| formula | case | method | remark | net Bader charge per area of the Cl [e/nm²] |
|---|---|---|---|---|
| Ir/Cl/Ir sandwich with fcc (111) leads and an Cl coverage of 6.9 atoms/nm² | stacking from bottom to top, close-packed rows parallel, leads aligned | r²SCAN | an idealized interface | -2.6 |